formula & system & functional & remark & result \\
\hline
an isolated pair of neutral Ge and As atoms & lowest electronic state found, relative to the separate atoms & scalar-relativistic PBE0 & not checked against measurements & interaction energy at a separation of 0.6 Å 934.3 eV; interaction energy at a separation of 0.7 Å 543.5 eV; interaction energy at a separation of 0.8 Å 305.2 eV; interaction energy at a separation of 0.9 Å 178.6 eV; interaction energy at a separation of 1 Å 108.8 eV; interaction energy at a separation of 1.1 Å 68.10 eV \\
two-atom system of uncharged Tc and Au in free space & lowest electronic state found, relative to the separate atoms & scalar-relativistic MP2 & not checked against measurements & interaction energy at a separation of 0.4 Å 7737.3 eV; interaction energy at a separation of 1 Å 260.9 eV; interaction energy at a separation of 1.1 Å 162.3 eV; interaction energy at a separation of 1.2 Å 102.3 eV; interaction energy at a separation of 1.3 Å 65.04 eV; interaction energy at a separation of 1.4 Å 41.58 eV \\
two-atom system of uncharged Mo and Xe in free space & lowest electronic state found, relative to the separate atoms & scalar-relativistic ωB97M-V & not checked against measurements & interaction energy at a separation of 0.35 Å 8657.5 eV; interaction energy at a separation of 0.4 Å 5963.4 eV; interaction energy at a separation of 0.45 Å 4298.6 eV; interaction energy at a separation of 0.5 Å 3201.4 eV; interaction energy at a separation of 0.6 Å 1840.6 eV; interaction energy at a separation of 0.7 Å 1070.1 eV \\
two-atom system of uncharged Sc and Pd in free space & lowest electronic state found, relative to the separate atoms & scalar-relativistic MP2 & not checked against measurements & interaction energy at a separation of 0.3 Å 6635.9 eV; interaction energy at a separation of 0.35 Å 4451.5 eV; interaction energy at a separation of 0.4 Å 3110.4 eV; interaction energy at a separation of 0.45 Å 2243.5 eV; interaction energy at a separation of 0.5 Å 1658.1 eV; interaction energy at a separation of 0.6 Å 955.5 eV \\